Simulation summary

MnAsSe (001) (P21/c), 8.0 Å thick layer; HSE (remark: doubtful: it includes the strain energy of another functional's geometry); surface energy σ 0.15 J m-2
CdHg3Te4 (P-4m2), In at the Hg position (site 2 of 2), 1 of 12 replaced; PET-OMAD-S+D3(BJ) (machine-learned potential); substitutional energy -0.34 eV
TiVCoAl (110) (F-43m), 4.2 Å thick layer; DFT-LDA; maximum atom-resolved spin moment 1.907 μ_B
La4Bi2AsTe (P2/m); HSE; N(E) within ~0.4 eV of EF 0.278 states/eV per atom
Al4NP3 (Amm2); LAK; theoretical widest gap in the density of states around EF 0.508 eV; theoretical HOMO-LUMO gap 0.508 eV
SrMn2Ge2 (Fmmm); optB86b-vdW; N(E) within ~0.4 eV of EF 0.819 states/eV per atom; spin polarization near EF -16.56 %
ScTe2 (100) (Immm), 11.7 Å thick layer; BEEF-vdW; theoretical band gap 0.00 eV
NiAu6Cu5 (001) (Immm), 11.9 Å thick layer; HSE; N(E) within ~0.2 eV of EF 0.266 states/eV per atom
Ba5Mg (110) (P4/mmm), 12.3 Å thick layer; AM05; work function 0.61 eV
Nb2Sn3 (Cmce), (001) surface, 10.6 Å film; HISS; theoretical band gap 0.00 eV
Cu14ZnGe (Amm2), neutral Cu monovacancy (site 3 of 7), calculated in a cell of 48 atoms; SG4; N(E) within ~0.4 eV of EF 0.308 states/eV per atom
YPdZn4 (F-43m), Hf at the Y position, 1 of 4 replaced; r2SCAN+SOC (remark: doubtful: the cells may differ in a second way, such as a distortion that only some of them made, so their differences needn't come from the stated change); N(E) within ~0.4 eV of EF 0.535 states/eV per atom